Formula & Symmetry & System & Theory & Remark & Result \\
\hline
BiCaS$_2$F & P4/nmm, tetragonal & sheet, 1L & PBE+D3(BJ) & - & average distance from each atom to its closest neighbor 2.504 Å; vertical distance between the top and bottom atoms 10.84 Å; lattice parameter a 3.914 Å \\
Pb$_6$SeTe$_5$ & P$\bar{3}$m1, trigonal & (10$\bar{1}$0) surface, 3.9 Å thick film & DFT (r2SCAN) & - & average distance from each atom to its closest neighbor 2.951 Å; height difference between the highest and lowest nuclei in the film 4.000 Å; minimum interatomic distance 2.870 Å \\
B$_2$AsSb & P3m1, trigonal & (11$\bar{2}$0) surface, 7.1 Å thick film & DFT (PBE) & - & average distance from each atom to its closest neighbor 2.082 Å; height difference between the highest and lowest nuclei in the film 5.944 Å; minimum interatomic distance 1.988 Å \\
HfTiO$_4$ (hafnium titanate) & Pc, monoclinic & (010) surface, 15.0 Å thick film & DFT (PBE) & - & average distance from each atom to its closest neighbor 1.904 Å; height difference between the highest and lowest nuclei in the film 14.40 Å; minimum interatomic distance 1.775 Å \\
cubic double perovskite barium yttrium tantalate & - & (110) surface, 8.9 Å thick film & DFT (r2SCAN) & - & average distance from each atom to its closest neighbor 2.149 Å; height difference between the highest and lowest nuclei in the film 8.508 Å; minimum interatomic distance 1.859 Å \\
MoFe2B4 & Immm & (001) surface, 12.6 Å film & DFT (PBE) & - & average distance from each atom to its closest neighbor 1.949 Å; height difference between the highest and lowest nuclei in the film 10.90 Å; minimum interatomic distance 1.786 Å \\
zirconium titanium silicide ZrTiSi$_2$ & Pmn2$_1$, orthorhombic & (100) surface, 3.7 Å thick film & DFT (PBEsol) & - & average distance from each atom to its closest neighbor 2.504 Å; height difference between the highest and lowest nuclei in the film 2.091 Å; minimum interatomic distance 2.392 Å \\
Sb$_2$S$_3$ (antimony sulfide) & R$\bar{3}$m, rhombohedral & sheet, N = 2 layers & PBE+D3(BJ) & - & average distance from each atom to its closest neighbor 2.707 Å; vertical distance between the top and bottom atoms 15.58 Å; average interlayer spacing 9.085 Å \\
Nb2VCN2 & I4/mmm & (110) surface, 6.5 Å film & DFT (r2SCAN) & - & average distance from each atom to its closest neighbor 2.071 Å; height difference between the highest and lowest nuclei in the film 4.470 Å; minimum interatomic distance 1.939 Å \\
wurtzite zinc sulphide & - & (11$\bar{2}$0) surface, 5.8 Å thick film & DFT (PBE) & - & average distance from each atom to its closest neighbor 2.295 Å; height difference between the highest and lowest nuclei in the film 4.069 Å; minimum interatomic distance 2.264 Å \\
B2 ZrRu & - & (110) surface, 9.1 Å thick film & DFT (PBEsol) & - & average distance from each atom to its closest neighbor 2.722 Å; height difference between the highest and lowest nuclei in the film 6.905 Å; minimum interatomic distance 2.645 Å \\
intermetallic PtCuAl$_2$ & P2$_1$, monoclinic & (001) surface, 9.6 Å thick film & DFT (PBEsol) & - & average distance from each atom to its closest neighbor 2.485 Å; height difference between the highest and lowest nuclei in the film 7.909 Å; minimum interatomic distance 2.457 Å \\
magnesium beryllium oxide MgBeO$_2$ & P3m1, trigonal & (11$\bar{2}$0) surface, 7.5 Å thick film & DFT (PBEsol) & - & average distance from each atom to its closest neighbor 1.675 Å; height difference between the highest and lowest nuclei in the film 6.289 Å; minimum interatomic distance 1.538 Å \\
hcp iron & P6$_3$/mmc, hexagonal & (10$\bar{1}$1) surface, 7.5 Å thick film & DFT (PBE) & doubtful & average distance from each atom to its closest neighbor 2.336 Å; height difference between the highest and lowest nuclei in the film 5.737 Å; minimum interatomic distance 2.294 Å \\
Sr2SeS & P4/mmm & (110) surface, 15.5 Å film & DFT (r2SCAN) & - & average distance from each atom to its closest neighbor 3.039 Å; height difference between the highest and lowest nuclei in the film 12.54 Å; minimum interatomic distance 2.964 Å \\
intermetallic Ba$_2$AgAuBi$_2$ & P$\bar{6}$m2, hexagonal & (11$\bar{2}$0) surface, 7.5 Å thick film & DFT (PBE) & - & average distance from each atom to its closest neighbor 3.034 Å; height difference between the highest and lowest nuclei in the film 5.428 Å; minimum interatomic distance 2.794 Å \\
titanium vanadium oxide TiVO$_4$ & P$\bar{4}$2$_1$m, tetragonal & (100) surface, 4.6 Å thick film & DFT (PBEsol) & - & average distance from each atom to its closest neighbor 1.795 Å; height difference between the highest and lowest nuclei in the film 4.254 Å; minimum interatomic distance 1.770 Å \\
cobalt hafnium silicide Co$_2$HfSi$_2$ & I4/mmm, tetragonal & (100) surface, 7.4 Å thick film & DFT (PBEsol) & - & average distance from each atom to its closest neighbor 2.315 Å; height difference between the highest and lowest nuclei in the film 5.859 Å; minimum interatomic distance 2.177 Å \\
LaLuO3 & P3m1 & (11-20) surface, 5.6 Å film & DFT (PBE) & - & average distance from each atom to its closest neighbor 2.171 Å; height difference between the highest and lowest nuclei in the film 4.603 Å; minimum interatomic distance 1.993 Å \\
barium silver tin selenide BaAg$_2$SnSe$_4$ & I222, orthorhombic & (001) surface, 12.9 Å thick film & DFT (PBE) & - & average distance from each atom to its closest neighbor 2.667 Å; height difference between the highest and lowest nuclei in the film 11.64 Å; minimum interatomic distance 2.507 Å \\
rock-salt HfC & Fm-3m & (001) surface, 4.6 Å film & DFT (PBEsol) & - & average distance from each atom to its closest neighbor 2.204 Å; height difference between the highest and lowest nuclei in the film 2.230 Å; minimum interatomic distance 2.204 Å \\
InGaZnO4 & R3m & (11-20) surface, 4.9 Å film & DFT (r2SCAN) & - & average distance from each atom to its closest neighbor 1.931 Å; height difference between the highest and lowest nuclei in the film 3.523 Å; minimum interatomic distance 1.835 Å \\
cobalt nickel silicide CoNiSi$_4$ & R$\bar{3}$m, rhombohedral & (11$\bar{2}$0) surface, 7.5 Å thick film & DFT (PBEsol) & - & average distance from each atom to its closest neighbor 2.298 Å; height difference between the highest and lowest nuclei in the film 5.769 Å; minimum interatomic distance 2.270 Å \\
SnSb$_2$Te$_4$ & R$\bar{3}$m, rhombohedral & sheet, N = 2 layers & rev-vdW-DF2 & - & average distance from each atom to its closest neighbor 3.075 Å; vertical distance between the top and bottom atoms 25.03 Å; average interlayer spacing 13.91 Å \\
IrSi2 & - & (111) film, about 10 Å thick, with Ge for the outermost Si & DFT (PBEsol) & - & average distance from each atom to its closest neighbor 2.438 Å; vertical distance between the top and bottom atoms 8.375 Å; substituent–host nearest-neighbor distance in the film 2.479 Å \\
InGa2Al3N6 & Cm & (010) surface, 9.6 Å film & DFT (PBEsol) & - & average distance from each atom to its closest neighbor 1.879 Å; height difference between the highest and lowest nuclei in the film 8.442 Å; minimum interatomic distance 1.787 Å \\
barium hafnium oxide Ba$_2$HfO$_4$ & I4/mmm, tetragonal & (001) surface, 13.6 Å thick film & DFT (PBE) & - & average distance from each atom to its closest neighbor 2.280 Å; height difference between the highest and lowest nuclei in the film 10.93 Å; minimum interatomic distance 2.064 Å \\
Ta5NbN6 & P-62m & (10-10) surface, 4.5 Å film & DFT (r2SCAN) & - & average distance from each atom to its closest neighbor 1.999 Å; height difference between the highest and lowest nuclei in the film 3.459 Å; minimum interatomic distance 1.979 Å \\
intermetallic IrCo$_6$ & R$\bar{3}$, rhombohedral & (10$\bar{1}$1) surface, 4.2 Å thick film & DFT (PBEsol) & - & average distance from each atom to its closest neighbor 2.358 Å; height difference between the highest and lowest nuclei in the film 3.269 Å; minimum interatomic distance 2.327 Å \\
tantalum niobium nitride TaNbN$_2$ & Imm2, orthorhombic & (100) surface, 8.7 Å thick film & DFT (LDA) & - & average distance from each atom to its closest neighbor 2.126 Å; height difference between the highest and lowest nuclei in the film 7.143 Å; minimum interatomic distance 2.023 Å \\
AlInPAs & R3m, rhombohedral & (11$\bar{2}$0) surface, 8.2 Å thick film & DFT (PBEsol) & - & average distance from each atom to its closest neighbor 2.427 Å; height difference between the highest and lowest nuclei in the film 7.105 Å; minimum interatomic distance 2.331 Å \\
lanthanum silver zinc arsenide LaAgZnAs$_2$ & P3m1, trigonal & (11$\bar{2}$0) surface, 8.6 Å thick film & DFT (PBEsol) & - & average distance from each atom to its closest neighbor 2.603 Å; height difference between the highest and lowest nuclei in the film 6.855 Å; minimum interatomic distance 2.487 Å \\